First-principles data

Within r2SCAN meta-GGA, interstitial H atom in the vicinity of the a-Al<sub>2</sub>O<sub>3</sub>/a-SiO<sub>2</sub> interface (1.5 Å from interface 1 in a-Al<sub>2</sub>O<sub>3</sub>, bonded to 1 O for q = +1 and to 2 Al for q = -1) (remark: one site in one model; the H stays a proton, with its electrons on the stack's own atoms; its depth differs with its charge; the same calculation in HSE06 missed its lab check) is found to have a U_eff = E(q+1) + E(q−1) − 2E(q) at q = 0 of -3.02 eV. Within ωB97M-V/SMD//B3LYP-D4, the wet-etch step in which aqueous HF<sub>2</sub>⁻ breaks the Si-O bond of the SiO<sub>2</sub> cluster model SiF<sub>3</sub>-OSi(OH)<sub>3</sub> (no further explicit solvent waters, etchant at 1 M, associative pathway) (remark: this method missed its lab check; the change with temperature is unreliable; with so few waters the barrier may be far off) is found to have a ΔG‡ at 80 °C (maximum rise in G from the reactants or any prior minimum) of 56.3 kJ mol⁻¹ and a common logarithm of the transition-state theory (TST) rate per bond per second in 1 molar etchant at 80 °C of 4.5. Si(OEt)4 adsorbed on bare Cu2O(111) (molecular adsorption, coverage 0.81 nm⁻²) was studied in ωB97M-V//r²SCAN+rVV10 (remark: not checked against measurements), where its energy of adsorption, negative when adsorption is favorable equals -2.68 eV. Germanium at the iridium position in orthorhombic iridium monosilicide in Pnma was studied in r2SCAN meta-GGA (remark: not checked against measurements), where its solution energy of Ge relative to bulk Ge and bulk Ir equals 2.19 eV. Within TASK, a Ga vacancy near the interface of pseudomorphic Al0.25Ga0.75N on GaN(0001) (1.0 Å into the GaN from interface 1, the Ga face, (0001), of GaN against Al0.25Ga0.75N, at a site bonded to 4 N) (remark: one site in one model; shallow levels aren't counted; the defect moves or rebonds away from this site; a broken-symmetry spin state) is found to have a lowest-energy charge state with the Fermi level at the GaN valence band edge of 3 e and a stable charge state at the CBM of GaN of -3 e. Within LAK on r²SCAN geometries, an O atom (bonded to 3 In; 3.19 Å from the defect) at an O vacancy holding two H (charge +2; as one H on metal and a hydroxyl; the missing O was bonded to 4 In; nearest metals In at 2.1 Å, In at 2.1 Å, In at 2.4 Å, In at 2.6 Å and In at 3.5 Å) in amorphous form of In<sub>2</sub>O<sub>3</sub> (remark: such values missed their lab check; a learned potential made the glass) is found to have a ¹⁷O NMR quadrupolar coupling parameter C_Q of 5.51 MHz. diffusion of the interstitial C along the Σ3 (112)[1-10] symmetric tilt grain boundary in L12 Al3Sc was studied in DFT (PBEsol) (remark: not checked against measurements), where its E<sub>m</sub> along [1-10] equals 1.39 eV, its E<sub>m</sub> along [11-1] equals 1.91 eV, its excess migration barrier over bulk for the easiest direction equals -0.51 eV and its migration barrier in the easiest direction minus the bulk's, plus the segregation energy equals -1.23 eV. An O atom (bonded to 1 In and 2 Ga; 3.63 Å from the defect) at an O vacancy (charge 0; the missing O was bonded to 3 In and 1 Ga; nearest metals In at 1.7 Å, Ga at 2.1 Å, In at 2.3 Å, In at 2.4 Å and Ga at 3.0 Å) in amorphous In-Ga oxide (In:Ga = 1:2) was studied in r2SCAN meta-GGA (remark: such values missed their lab check; a learned potential made the glass), where its ¹⁷O NMR quadrupolar coupling parameter C_Q equals 4.26 MHz and its quadrupolar asymmetry equals 0.29. Within r2SCAN meta-GGA, layered hexagonal (held flat) Al0.67Sc0.33N with C on 4.17% of the anion sites and O on 4.17% of the anion sites (σ = 0, single SQS configuration, Al<sub>32</sub>Sc<sub>16</sub>C<sub>2</sub>N<sub>44</sub>O<sub>2</sub>) (remark: not checked against measurements) is found to have a relative energy (wurtzite phase = 0) of 96.4 meV per formula unit. GaN (wurtzite), Sr content 8.33% and Hf content 8.33% of cation sites (zero pressure, single Ga<sub>40</sub>Sr<sub>4</sub>Hf<sub>4</sub>N<sub>48</sub> SQS realization, uniform (no nucleation or domain walls) switching through the layered hexagonal structure) was studied in r2SCAN meta-GGA (remark: the same calculation in r2SCAN+rVV10 missed its lab check; real films switch at far lower fields), where its E<sub>c</sub>,int from the path's maximum slope, forward direction equals 34.7 MV/cm and its E<sub>c</sub> (intrinsic, max. path slope, backward) equals 31.3 MV/cm. The reaction O-TiCl3* + H2O → O-TiCl2(OH)* + HCl (co-reactant's ligand exchange; following O-H* + TiCl4 → O-TiCl3* + HCl; the grafted Ti is bonded to one O and two OH of the surface) on hydroxyl-terminated hexagonal La<sub>2</sub>O<sub>3</sub>(0001) with a surface OH density of 10.0 nm⁻² (1.20 nm² simulation cell) was studied in RPBE//r²SCAN+rVV10 (remark: r2SCAN+rVV10 missed its lab check on barriers; the barrier may be largely the molecule's release from another site), where its E<sub>a</sub> (relative to the adsorbed state) equals 0.89 eV, its TS energy vs. separated reactants equals 0.46 eV, its reverse activation energy from an intermediate equals 0.67 eV and its overall reaction barrier, maximum energy rise from any state to a subsequent state, including product desorption equals 0.89 eV. Within r²SCAN-D4//ωB97X-D3(BJ), the abstraction reaction Ga(CH<sub>3</sub>)<sub>3</sub> + F → Ga(CH<sub>2</sub>)(CH<sub>3</sub>)<sub>2</sub> + HF in the gas phase (remark: the same calculation in ωB97M-V missed its lab check on activation energies; the saddle lies below the separated products) is found to have a 298 K activation enthalpy for the doublet channel measured from the separated-reactant asymptote of -186.0 kJ mol⁻¹. Within r²SCAN with semicore states, an O atom (bonded to 1 In and 2 Ga at 1.90 to 2.08 Å) in amorphous indium gallium oxide with an atomic In:Ga ratio of 3:1 (sample 7, generated by quenching, no defect introduced) (remark: such values missed their lab check; a learned potential made the glass) is found to have a ¹⁷O NMR quadrupolar coupling parameter C_Q of 5.05 MHz. Within r²SCAN+rVV10, Hf(NMe2)4 adsorbed on bare β-Si3N4(10-10) (coverage 0.76 per nm², intact) (remark: at best metastable, as a reacted form is lower in r2SCAN+rVV10; a bond of the surface opens) is found to have a surface preparation energy (distortion to the adsorption geometry) of 1.56 eV, an adsorbate deformation energy of 1.75 eV, an interaction term of the adsorption energy, with adsorbate and surface in their deformed geometries of -8.29 eV and an E<sub>c</sub>^nl contribution to E<sub>ads</sub> of -0.94 eV. the reaction Mo(CH2CHCH2)Cp(CO)2* → MoCp(CO)2* + CH2CHCH2* on Mo(321) precovered with 1.8 (Cp) per nm² (1.67 nm² cell) was studied in optB88-vdW//rev-vdW-DF2 (remark: the same calculation in rev-vdW-DF2 missed its lab check on clean surfaces' barriers; an adsorbate's ring lies on the surface, and has nearly left its metal; it may split as it lands; the barrier may be far too high, as the path may not begin at the reactant's lowest pose; DFT didn't follow the whole path), where its activation barrier relative to the adsorbed reactant equals 0.64 eV. Within r²SCAN+rVV10//rev-vdW-DF2, the reaction Si<sub>2</sub>H<sub>6</sub>* + Br* -> SiH<sub>3</sub>SiH<sub>2</sub>* + HBr* on silicon-terminated Mo<sub>3</sub>Si(110) precovered with 7.4 Br/nm² (periodic surface cell of 1.35 square nanometres) (remark: not checked against measurements; the layer rearranges into a higher form than its reference, and a lower one may exist; an adsorbed state may be short-lived) is found to have a reaction energy at infinite separation of the adsorbed species of 0.30 eV. WF<sub>6</sub> adsorbed on single-layer MoSe<sub>2</sub> without a substrate (molecular adsorption, coverage 0.66 nm⁻²) was studied in HSE06-D3//r²SCAN+rVV10 (remark: not checked against measurements), where its energy of adsorption, negative when adsorption is favorable equals -0.45 eV. Within r²SCAN ΔSCF on r²SCAN+rVV10 geometries, a surface Co atom (bonded to 9 Co, and to C and Mo of the adsorbate; 0.1 Å above the adsorbate-free surface's top heavy atom; one of 3 alike) beside the adsorbed product of the step Mo(CO)6 → Mo(CO)5* + CO* on bare Co(0001) surface (adsorbed at a surface density of 1.19 × 10¹⁴ per cm²) (remark: its lab check passed, but had no case like this; its calibration, in a metal, may not carry over; the product may have lower forms; about the mean of a spin-split line) is found to have a binding energy of the Co 2p3/2 photoemission line (zero at the Fermi level, calibrated using one measured line) of 778.35 eV. Within r2SCAN meta-GGA, vacancy-assisted diffusion of substitutional palladium on zirconium sites in rock-salt zirconium nitride (path: the lowest for long-range travel) (remark: not checked against measurements) is found to have an E<sub>m</sub> of 2.84 eV. interstitial H near the interface of HfO2 on Ge(001) (5.3 Å into the Ge from interface 2, the lower (001) face of Ge against HfO2, bonded to 2 Ge at charge +1, bonded to 1 Ge at charge -1, Fermi level at the VBM of Ge, against H2 molecules) was studied in HISS (remark: one site in one model; not checked against measurements), where its defect formation energy in charge state 0 equals 1.72 eV and its defect formation energy in charge state -1 equals 2.23 eV. Chromium at an interstitial site in cubic ordered Ga<sub>0.875</sub>Al<sub>0.125</sub>As in F-43m (alloy with an ordered atomic arrangement) was studied in r2SCAN meta-GGA, where its nearest-neighbour distance d<sub>NN</sub> of Cr (neighbour: As), charge +1 equals 2.53 Å. An O atom (bonded to 3 Ga at 1.86 to 1.93 Å) (the lower in coupling of 2 such) in amorphous gallium zinc oxide with an atomic Ga:Zn ratio of 5:1 (sample 7, generated by quenching, no defect introduced) was studied in r²SCAN with semicore states (remark: such values missed their lab check; a learned potential made the glass), where its ¹⁷O NMR quadrupolar coupling parameter C_Q equals 3.10 MHz. Within r²SCAN molecular dynamics, one impact of a neutral 25 eV Ar atom on initially bare TiN(100), after adding 8.4 Cl per nm² (normally incident, aimed 1.36 Å from Cl at height 2.2 Å and 1.01 Å from N at depth 0.3 Å, substrate temperature 0 K, depths relative to the highest substrate atom, negative above it) (remark: one trajectory, not a mean) is found to have a projectile depth at 192.8 fs of -4.70 Å. An O atom (bonded to 1 Ga and 3 Zn; 2.92 Å from the defect) at an O vacancy (charge 0; the missing O was bonded to 4 Zn; nearest metals Zn at 1.7 Å, Zn at 1.8 Å, Zn at 2.0 Å, Zn at 3.1 Å and Zn at 3.3 Å) in amorphous gallium zinc oxide with an atomic Ga:Zn ratio of 1:2 was studied in r2SCAN meta-GGA (remark: such values missed their lab check; a learned potential made the glass), where its ¹⁷O NMR quadrupolar coupling parameter C_Q equals 3.58 MHz and its quadrupolar asymmetry equals 0.84.